Simulation summary

a bilayer of α-In2Se3-type Al2Te3 (fourfold side down) on α-In2Se3-type Al2Te3 (fourfold side up) sliding from AcBbA BcCaB to AcBbA CaAbC stacking (sites lettered from the bottom, anions in capitals) was studied in HSE06-D3(BJ) on r²SCAN+rVV10 geometries (remark: not checked against measurements), where its change in the electrostatic potential jump, upper minus lower vacuum equals 27.1 mV and its reversible 2D polarisation P$_{⊥}$ (half the absolute change in perpendicular dipole moment per unit area) equals 0.120 pC/m.
a bilayer of PtSSe (Se-Pt-S from the bottom) on PtSSe (S-Pt-Se from the bottom) sliding from AbC AcB to AbC BaC stacking (sites lettered from the bottom, anions in capitals) was studied in HSE06-D3(BJ) on r²SCAN+rVV10 geometries (remark: not checked against measurements), where its change in the electrostatic potential jump, upper minus lower vacuum equals -154.1 mV and its reversible 2D polarisation P$_{⊥}$ (half the absolute change in perpendicular dipole moment per unit area) equals 0.682 pC/m.
a bilayer of WSSe (S-W-Se from the bottom) on WSSe (Se-W-S from the bottom) sliding from AbA BcB to AbA CaC stacking (under a vertical pressure of 4 GPa, sites lettered from the bottom, anions in capitals) was studied in HSE06-D3(BJ) on r²SCAN+rVV10 geometries (remark: not checked against measurements), where its change in the electrostatic potential jump, upper minus lower vacuum equals 224.2 mV and its reversible 2D polarisation P$_{⊥}$ (half the absolute change in perpendicular dipole moment per unit area) equals 0.993 pC/m.
a bilayer of boron phosphide on WSSe (S-W-Se from the bottom) sliding from AbA Bc to AbA Ca stacking (sites lettered from the bottom, anions in capitals, strained to a common lattice) was studied in LDA (remark: not checked against measurements; only one of the two stackings is stable, so it can't switch), where its change in the electrostatic potential jump, upper minus lower vacuum equals 58.9 mV and its reversible 2D polarisation P$_{⊥}$ (half the absolute change in perpendicular dipole moment per unit area) equals 0.261 pC/m.
Within rev-vdW-DF2, a bilayer of GaSe-type Ga2SeTe (Te-Ga-Ga-Se from the bottom) on ZrSe2 sliding from AbC AbbA to AbC BccB stacking (sites lettered from the bottom, anions in capitals, strained to a common lattice) (remark: not checked against measurements; rough, as the gap is nearly or fully closed) is found to have a change in the electrostatic potential jump, upper minus lower vacuum of -10.1 mV and a reversible 2D polarisation P$_{⊥}$ (half the absolute change in perpendicular dipole moment per unit area) of 0.045 pC/m.
an antiparallel bilayer of H-WTe2 on GaS sliding from AbbA BaB to AbbA CbC stacking (sites lettered from the bottom, anions in capitals, strained to a common lattice) was studied in HSE06-D3(BJ) on r²SCAN+rVV10 geometries (remark: not checked against measurements), where its change in the electrostatic potential jump, upper minus lower vacuum equals -14.6 mV and its reversible 2D polarisation P$_{⊥}$ (half the absolute change in perpendicular dipole moment per unit area) equals 0.065 pC/m.
two parallel WSi$_{2}$N$_{4}$ layers sliding from AbBcBbA BcCaCcB to AbBcBbA CaAbAaC registry (under a vertical pressure of 8 GPa, sites lettered from the bottom, anions in capitals) was studied in HSE06-D3(BJ) on r²SCAN+rVV10 geometries (remark: not checked against measurements), where its change in the electrostatic potential jump, upper minus lower vacuum equals -674.9 mV and its reversible 2D polarisation P$_{⊥}$ (half the absolute change in perpendicular dipole moment per unit area) equals 2.988 pC/m.
Within HSE06-D3(BJ) on r²SCAN+rVV10 geometries, GaSe-type AlSe in a parallel bilayer, interlayer slip from the AbbA BccB to the AbbA CaaC stacking (sites lettered from the bottom, anions in capitals) (remark: not checked against measurements) is found to have a change in the electrostatic potential jump, upper minus lower vacuum of -3.2 mV and a reversible 2D polarisation P$_{⊥}$ (half the absolute change in perpendicular dipole moment per unit area) of 0.014 pC/m.
Within r²SCAN+rVV10, a bilayer of H-MoSTe (S-Mo-Te from the bottom) sliding from AbA BcB to AbA CaC stacking (sites lettered from the bottom, anions in capitals) (remark: not checked against measurements; rough, as the gap is nearly or fully closed) is found to have a change in the electrostatic potential jump, upper minus lower vacuum of 18.3 mV, a reversible 2D polarisation P$_{⊥}$ (half the absolute change in perpendicular dipole moment per unit area) of 0.081 pC/m, an interlayer binding energy (in AbA BcB stacking) of 23.25 meV/Å², a sliding energy barrier from AbA BcB stacking of 23.42 meV per unit cell, a sliding barrier per area (out of AbA BcB stacking) of 2.410 meV/Å² and an energy barrier along the sliding pathway from the AbA CaC-stacked structure of 9.55 meV per unit cell.